First-principles data

Compound; Symmetry; Case; Theory; Remark; Ionization potential [eV]
SrBiF5; C2/c, no. 15; (010) slab, 8.0 Å thick film; DFT (r2SCAN); -; 6.39
ordered SnS1.5Se0.5; C2/m, no. 12; two-dimensional structure, N = 2 layers; TASK; -; 6.68
Ba2In2O5; C2/m, no. 12; (001) slab, 5.9 Å thick film; hybrid DFT (HSE06); -; 5.87
ordered Mg0.2Zn0.8Se; I-4, no. 82; (100) slab, 13.5 Å thick film; DFT (LDA); -; 5.75
trigonal Li2ZrF6; -; (11-20) slab, 10.0 Å thick film; DFT (r2SCAN); -; 8.67
MgZn2O3; P-3m1, no. 164; (11-20) slab, 6.0 Å thick film; HISS; -; 6.34
ordered In0.6Al0.4P0.6Sb0.4; Cm, no. 8; (010) slab, 8.4 Å thick film; HSEsol; -; 5.59
BaSn2O3; Imma, no. 74; (001) slab, 10.3 Å thick film; hybrid DFT (HSE06); -; 4.67
ordered Mg0.25Zn0.75Te; -; film with its surfaces parallel to the (11-20) planes, t ≈ 11 Å, outermost Te atoms replaced with Se; HISS; -; 6.16
Tl2S2Te; Cmc21, no. 36; (110) slab, 11.9 Å thick film; mTASK; -; 4.35
NaNiO2; Pmmn; (100) surface, 4.2 Å film; HSE12; doubtful: this k-mesh is coarse for a metal; 5.21
Hf3N4; C2/m, no. 12; (001) slab, 16.2 Å thick film; DFT-PBEsol; -; 5.28
Bi3AsS3; P21/m; (010) surface, 6.2 Å film; HISS; -; 5.03
Cs2TlCl5; I4mm; (100) surface, 15.4 Å film; DFT (LDA); -; 7.07
ordered LaAs0.5Sb0.5; P4/mmm, no. 123; (110) slab, 9.4 Å thick film; TASK; -; 3.60
ordered PbS0.2Se0.4Te0.4; Immm, no. 71; (001) slab, 11.0 Å thick film; DFT (r2SCAN); -; 4.34
ordered Hf0.25Zr0.75S2; -; two-dimensional structure; DFT (r2SCAN); -; 6.78
TeSe2; -; Po_Te in a sheet, 1 out of 12; DFT-PBEsol; doubtful; 5.31
InAuZrTe3; -; (010) film, about 8 Å thick (on the ordered crystal's own axes); hybrid DFT (HSE06); -; 4.13
HgZn2S3; Fdd2; (010) surface, 5.9 Å film; BEEF-vdW; -; 6.11
Cs2Rb2OAt2; I4/mmm, no. 139; (100) slab, 5.7 Å thick film; TASK; -; 2.65
AuCuSeS3; P21/m, no. 11; (001) slab, 22.9 Å thick film; DFT-PBEsol; -; 5.02
BaSI; C2/m; (010) surface, 6.4 Å film; WC; -; 4.53
Bi2SbGaTe6; Pm, no. 6; two-dimensional structure, N = 2 layers; rVV10; doubtful; 5.14